A neutral Li interstitial in Cd2P2O7 (P-1) (44-atom cell, from the pure elements) was studied in r2SCAN+D3(BJ)-ATM, where its formation energy equals -0.3 eV. Within DFT-PBEsol, a V_N^× center in monoclinic Sr6AuN (#12) (32-atom cell, μ_i = μ_i(pure element)) is found to have a formation energy of 1.5 eV. A neutral Cd-on-Ge antisite in Ag2CdGeTe4 (I-4) (32-atom cell, from the pure elements) was studied in DFT-PBEsol, where its formation energy equals 0.1 eV. Within DFT-PBEsol, an In_Cu^× center in cubic Cu4InSb (#216) (24-atom cell, μ_i = μ_i(pure element)) (remark: doubtful) is found to have a formation energy of 0.3 eV. A neutral Zn vacancy in CdZnI4 (P-4m2) (24-atom cell, from the pure elements) was studied in r2SCAN+D3(BJ), where its formation energy equals 3.2 eV. A V_Pd^× center in tetragonal LaPdGa5 (#123) (28-atom cell, μ_i = μ_i(pure element)) was studied in PET-OMAD-S (machine-learned potential), where its formation energy equals 2.5 eV. Within DFT-PBEsol, a neutral Ag interstitial in KAgRuCl6 (P312) (27-atom cell, from the pure elements) is found to have a formation energy of -0.3 eV. A neutral Ti-on-Zr antisite in Zr2Ti3C5 (R-3m) (40-atom cell, from the pure elements) was studied in r2SCAN+D3(BJ)-ATM, where its formation energy equals 0.1 eV. A V_O^× center (site 1 of 4) in monazite-type CaSO4 (24-atom cell, μ_i = μ_i(pure element)) was studied in DFT-HSE06, where its formation energy equals 3.2 eV. Within HSE06+D3(BJ), a V_Zr^× center in monoclinic CuZrI6 (#5) (32-atom cell, μ_i = μ_i(pure element)) (remark: doubtful: it includes the strain energy of another functional's geometry) is found to have a formation energy of 7.6 eV. A V_Se^× center (next to 4 Hg) in monoclinic CdHg5Se2Te4 (#8) (36-atom cell, μ_i = μ_i(pure element)) was studied in rMS-RPBEl (remark: doubtful: it includes the strain energy of another functional's geometry), where its formation energy equals 0.9 eV. Within DFT-r2SCAN, a neutral Mn vacancy (site 1 of 2) in ZnMn2SnO6 (R3) (40-atom cell, from the pure elements) is found to have a formation energy of 4.1 eV. A Ta_Ru^× center in orthorhombic Ta3NbW2Ru2 (#25) (32-atom cell, μ_i = μ_i(pure element)) was studied in PET-MAD-S 1.6 (machine-learned potential), where its formation energy equals 0.9 eV. A neutral B vacancy in ScIrCoB2 (I-4m2) (25-atom cell, from the pure elements) was studied in DFT-r2SCAN, where its formation energy equals 2.5 eV. Within DFT (LDA), a V_Sb^× center (8-fold site) in hexagonal La3ZrSb5 (#193) (36-atom cell, μ_i = μ_i(pure element)) (remark: doubtful: it includes the strain energy of another functional's geometry) is found to have a formation energy of 1.8 eV. A Zn_Pd^× center (site 2 of 4) in tetragonal Ta2Pd9Zn (#123) (24-atom cell, μ_i = μ_i(pure element)) was studied in BEEF-vdW (remark: doubtful: it includes the strain energy of another functional's geometry), where its formation energy equals 1.3 eV.